DFT results

Compound  Space group  System  Theory  Remark  γ_surf [J m⁻²]  expt.
FeCo5  P2/m  (001) surface plane, 6.0 Å film  PET-OMat-S (machine-learned potential)  -  2.12  -
ordered CdS0.8Se0.2  R3m  (11-20) surface plane, 6.2 Å film  PET-OMat-S (machine-learned potential)  -  0.35  -
MnP-type IrSi  Pnma  (001) surface, 6.3 Å film  PET-OMat-S (machine-learned potential)  -  1.92  -
MgV2O6  C2/m  (010) surface plane, 6.9 Å film  LAK  doubtful: it includes the strain energy of another functional's geometry  0.60  -
InGaZnO4  R3m  (11-20) surface plane, 8.2 Å film  SevenNet-0 (machine-learned potential)  -  0.92  -
B2NAs  Cm  (010) surface, 4.2 Å film  SevenNet-0 (machine-learned potential)  -  0.51  -
HfTiN  Pmn21  (100) surface, 6.3 Å film  PET-OMAD-S (machine-learned potential)  -  2.42  -
ordered Hf0.5Ti0.5Si2  Amm2  (010) surface plane, 7.2 Å film  DFT (PBE)  doubtful: it includes the strain energy of another functional's geometry  1.96  -
Mn3Sn  P63/mmc  (0001) surface, 6.5 Å film  DFT (r2SCAN)  doubtful: it includes the strain energy of another functional's geometry  0.58  -
alpha-cristobalite SiO2  -  (100) surface plane, 10.1 Å film  PET-MAD-S 1.6 (machine-learned potential)  -  2.20  SiO2 (amorphous): mean surface energy = 0.26 J/m² (siloxane (Si-O-Si) surface)
CoPtAl2  Pmc21  (010) surface, 10.3 Å film  SevenNet-0 (machine-learned potential)  -  1.36  -
Ni2TlS2  I4/mmm  (101) surface, 7.1 Å film  DFT (r2SCAN)  -  0.43  -
CuPt-ordered In0.5Ga0.5Sb  R3m  (11-20) surface plane, 4.5 Å film  PET-MAD-S 1.6 (machine-learned potential)  -  0.41  -
NiCu2Al  F-43m  (110) surface plane, 4.0 Å film  DFT (PBE)  doubtful: it includes the strain energy of another functional's geometry  1.46  -
In3AsSb2  P3m1  (11-20) surface plane, 6.8 Å film  DFT (PBE)  doubtful: it includes the strain energy of another functional's geometry  0.40  -
PtCoO2  R-3m  (11-20) surface, 8.4 Å film  PET-OMAD-S (machine-learned potential)  -  1.92  -